First-principles data

bare monoclinic HfO2(-111), C atom (in C2H6N; bonded to 3 H and N; one of 2 alike) of the adsorbed product of the step Ta(NMe2)5 → Ta(NMe2)4* + NMe2*, coverage 0.76 per nm²
functional: HSE06 ΔSCF on r2SCAN+rVV10 geometries
remark: its lab check passed, but had no case like this; the product may have lower forms
core-level C 1s binding energy (from the vacuum level of the adsorbate-free surface, calibrated to one measured line): 290.09 eV

wurtzite GaN, pair made of Ca on the Ga site and P on the N site (Ca<sub>Ga</sub>–P<sub>N</sub>), net spin 0 μB at charge +3 and 1 μB at charge +2, in a metastable form at charge +3
functional: r2SCAN
remark: it has rearranged away from the named sites; one charge is never the lowest (negative U); the same atoms are lower as another defect; one charge would lose its carrier to a band; this method missed its lab check
transition level above valence band (+3/+2): -0.28 eV
transition level below conduction band (+3/+2): 2.64 eV

Si(111)-F surface with 5.2 nm⁻² of additional adsorbed F on top of one F per top Si atom, reaction HF(g) → F(surface) + 1/2 H2(g), 1.15 nm² cell
functional: rev-vdW-DF2//r2SCAN+rVV10
remark: r2SCAN+rVV10 missed its lab check on metals; a rebuilt layer, which a real surface needn't reach
mean reaction energy (from zero up to this coverage): -1.00 eV

reaction EtCpH* → (EtCp)* + H* on Al-terminated NiAl(100), EtCpH: 1-ethylcyclopentadiene
functional: r2SCAN+rVV10//rev-vdW-DF2
remark: the same calculation in rev-vdW-DF2 missed its lab check
activation barrier from the adsorbed reactant: 0.97 eV
energy of the transition state relative to the gas-phase reactant: -1.84 eV

indium gallium oxide (amorphous, 1 In per 1 Ga), O atom (bonded to 1 In and 2 Ga; 2.40 Å from the defect) at an O vacancy (charge +2; the missing O was bonded to 1 In and 2 Ga; nearest metals Ga at 1.7 Å, Ga at 1.8 Å, In at 2.1 Å, Ga at 2.9 Å and Ga at 3.2 Å)
functional: r2SCAN
remark: such values missed their lab check; a learned potential made the glass; includes a lasting rearrangement of the glass
quadrupole coupling C_Q of ¹⁷O: 5.12 MHz
field-gradient asymmetry η: 0.40

uncovered (111) face of iridium, band of the C-H stretch of CH bonded to two C and Pt (2 modes per cell) at the reacting site after the step Pt(MeCp)Me3 → C9H15Pt* + H* (Pt(MeCp)Me3 dissociates at a C-H bond of the ring's methyl), 1.0 nm² cell
functional: r2SCAN+rVV10
remark: not checked against measurements; the product may have lower forms
infrared intensity (per cell, field normal to the surface): 0.2 km/mol

α-quartz SiO2(0001) with 9.7 geminal silanols per nm², after adding 5.6 HF per nm², one impact of a neutral 50 eV Ar atom, incident along the normal, aimed at a point 0.1 Å from the highest Si atom, on a line that passes 0.63 Å from O 3.1 Å above the top and 0.63 Å from H 2.6 Å above the top, slab at 0 K, depths below the host's highest atom, negative above it
functional: r2SCAN molecular dynamics
remark: the total energy wasn't well conserved; one trajectory, not a mean
kinetic energy of the slab (at 0.8 fs): 0.00 eV
kinetic energy of the slab (at 5 fs): 0.00 eV
kinetic energy of the slab (at 9.2 fs): 0.04 eV
kinetic energy of the slab (at 13.5 fs): 1.69 eV
kinetic energy of the slab (at 16.1 fs): 7.36 eV
kinetic energy of the slab (at 19.1 fs): 16.93 eV

wurtzite AlN, pair made of Sc on the Al site and a native N interstitial (Sc<sub>Al</sub>–N<sub>i</sub>), charge +1, spin 1, about Cs symmetry, nucleus: Al with 4 N at 1.83 to 1.86 Å, 1.83 Å from the atom with the most spin
functional: PBEsol on HSE06 geometries
quadrupole coupling eQVzz/h of ²⁷Al: 10.4 MHz
net spin on the atom (in its Voronoi cell): 0.033 electrons

reaction Ru(hfac)2(CO)2* → Ru(hfac)2(CO)* + CO* on Ru(0001) precovered with 12.6 Si per nm², 1.59 nm² cell, hfac: hexafluoroacetylacetonate
functional: harmonic transition-state theory on RPBE//rev-vdW-DF2
remark: the layer has a lower arrangement that the search missed; the surface itself rearranges; the search may have missed a lower arrangement of the layer; may be too fast, as any rise to the separated fragments isn't counted
log10 of the reaction probability per collision from the gas (300 °C): -27.4

non-crystalline Ga<sub>2</sub>O<sub>3</sub>, O atom (bonded to 3 Ga at 1.86 to 1.89 Å), defect-free, quenched sample 7
functional: r2SCAN with semicore states
remark: such values missed their lab check; a learned potential made the glass
quadrupole coupling C_Q of ¹⁷O: 5.31 MHz

Ni solute at the coincidence interface between Ru(0001) and Ti(0001), substituting for Ru 1.0 Å from the interface plane, one solute atom per 1.01 nm², matched at 16:13 surface cells, rotated by 13.9°, Ti strained by 2.2% and 2.2%
functional: r2SCAN
remark: not checked against measurements; an idealized interface, with no sites tried inside the Ti
segregation energy from a substitutional site in bulk Ru (negative if bound): -0.30 eV

α-Al<sub>2</sub>O<sub>3</sub>, pair made of C on the Al site and an O vacancy (C<sub>Al</sub>–V<sub>O</sub>), net spin 1 μB at charge 0 and 2 μB at charge -1
functional: DD-r2SCAN
remark: it has rearranged away from the named sites; one charge is never the lowest (negative U); the same atoms are lower as another defect; one vibration describes it poorly; other motions may carry the capture; the carrier moves to other atoms on the way, and a lower barrier may exist; such barriers missed their lab check, and real ones can be far lower
Marcus capture barrier (electron capture at charge 0): 0.24 eV

grain boundary diffusion of O in bcc Nb along the Σ5(210)[001] symmetric tilt boundary
functional: PBEsol
remark: the same calculation in r2SCAN missed its lab check
energy of the substitutional O above the most stable state of O there: 1.37 eV
energy of the interstitial O above the most stable state of O there: 0.00 eV

BN (F-43m), Cr on B's site, charge -2, spin 5/2, about Td symmetry, nucleus: N with 3 B at 1.48 Å and 1 Cr at 1.88 Å, 1.88 Å from the atom with the most spin, mean of 4 alike
functional: DD-PBE0 on HSE06 geometries
isotropic ¹⁴N hyperfine coupling a: -2.21 MHz
axial ¹⁴N hyperfine coupling b (A∥ = a + 2b): 0.26 MHz
quadrupole coupling eQVzz/h of ¹⁴N: -2.99 MHz
net spin on the atom (in its Voronoi cell): 0.074 electrons

monoclinic ZrO<sub>2</sub>, pair made of N on the O site and F at an interstitial site (N<sub>O</sub>–F<sub>i</sub>), charge -1, spin 1/2, on the O site with 3 Zr at a mean 2.09 Å, about C1 symmetry, nucleus: O with 4 Zr at 2.13 to 2.33 Å, 2.67 Å from the atom with the most spin
functional: r2SCAN on HSE06 geometries
remark: this charge is never the stable one; in a test radical the isotropic part was over 25% off the all-electron value
isotropic ¹⁷O hyperfine coupling a: -14.3 MHz
axial ¹⁷O hyperfine coupling b (A∥ = a + 2b): -4.18 MHz

antipolar orthorhombic (Pbca) HfO2 with Mg on 6.25% of the cation sites and compensating vacancies on 3.12% of the O sites, clamped to the polar phase's (111) plane at +2% biaxial strain, in its own lowest orientation, one quasi-random Hf30Mg2O62 cell
functional: LDA
remark: not checked against measurements
energy relative to the polar Pca21 film: 4.6 meV per formula unit

reaction Ru(EtCp)* + H* → Ru* + EtCpH* on Al/Ru-terminated RuAl(110), EtCpH: 1-ethylcyclopentadiene
functional: rev-vdW-DF2
remark: this method puts whole depositions too far uphill
reaction energy (each species adsorbed separately): 1.32 eV

rutile SnO2 (P42/mnm), vanadium (V, which isn't a vacancy) on Sn's site, in its lowest form at each charge
functional: DD-r2SCAN
remark: the supercell may bias an open shell's anisotropy; not checked against measurements
lowest principal value of the elastic dipole (positive if it expands the crystal) (charge 0): -11.1 eV
middle principal value of the elastic dipole (positive if it expands the crystal) (charge 0): -10.2 eV
highest principal value of the elastic dipole (positive if it expands the crystal) (charge 0): -8.8 eV

glassy GeSe, reaction Ge-Ge + NH3 → Ge-NH2 + H-Ge of one molecule with one Ge-Ge bond, at one 2.5 Å bond picked for a low transition state and for a low product, with the attacked Ge bonded to 3 Se and 1 Ge, and the leaving Ge to 4 Ge at angles of 82°, 107° and 112° to the bond
functional: transition-state theory on r2SCAN+rVV10
remark: not checked against measurements; a learned potential made the glass; may be several orders of magnitude too high; no tunnelling or back reaction
log10 of the rate constant in s⁻¹ (once the molecule is beside the bond, 25 °C): -3.0
log10 of the rate per bond in s⁻¹ (in equilibrium with the gas at 1 bar, 25 °C): -10.9

antiparallel ZnBr<sub>2</sub>/ZrS<sub>2</sub> heterobilayer (CdI<sub>2</sub>-type ZnBr<sub>2</sub> on top) in AbC BaC stacking, sites lettered from the bottom, anions in capitals, strained to a common lattice
functional: HSE06 on r2SCAN+rVV10 geometries
remark: not checked against measurements
calculated band gap: 2.08 eV

CH<sub>3</sub>CH(CH<sub>3</sub>)OH on CH<sub>2</sub>CHCHCH<sub>2</sub>/Mo(110) at a precoverage of 1.8 CH<sub>2</sub>CHCHCH<sub>2</sub>/nm², 1.12 nm² cell
functional: rev-vdW-DF2
remark: the layer has a lower arrangement that the search missed
shortest bond from adsorbate O to surface Mo: 2.37 Å
C-C bond length within the adsorbate: 1.51 Å
C-O bond length within the adsorbate: 1.49 Å

amorphous indium gallium zinc oxide with an atomic ratio of In:Ga:Zn = 1:3:6, In atom (neighbours O at 2.13, 2.14, 2.19 and 2.22 Å; nearest metal Zn at 3.23 Å; 2.28 Å from the defect) with the most spin in its sphere at an O vacancy holding one H (charge 0; as H on metal; the missing O was bonded to 3 In and 1 Zn; nearest metals Zn at 2.3 Å, In at 2.3 Å, In at 2.3 Å, In at 2.6 Å and In at 3.0 Å)
functional: HSE06 on r2SCAN geometries
remark: a learned potential made the glass; it may ionize in a larger cell; this form is never the stable one in HSE06
net s spin on the atom (in its PAW sphere): 0.186 electrons
net p spin on the atom (in its PAW sphere): 0.031 electrons
net d spin on the atom (in its PAW sphere): 0.005 electrons

reaction Rh(EtCp)(chd)* → Rh(chd)* + (EtCp)* on Rh(111) precovered with 1.3 (EtCp) per nm², 1.57 nm² cell, chd: 1,3-cyclohexadiene
functional: harmonic transition-state theory on r2SCAN+rVV10//rev-vdW-DF2
remark: the same calculation in rev-vdW-DF2 missed its lab check on clean surfaces' barriers; the path may rise further; any barrier to entering the layer is left out; only an estimate, as no saddle converged; the slab's lower magnetic state isn't used; may be too fast, as any rise to the separated fragments isn't counted
log10 of the reaction probability per collision from the gas (300 °C, if the layer doesn't block it): 0.0

V_Ga near the SiO<sub>2</sub>/GaN(1-100) interface, 6.3 Å into the GaN from interface 1, at a site bonded to 4 N
functional: TASK
remark: one site in one model; shallow levels aren't counted; the defect moves or rebonds away from this site
stable charge with the Fermi level at the VBM of GaN: 3 e
stable charge with the Fermi level at the CBM of GaN: -3 e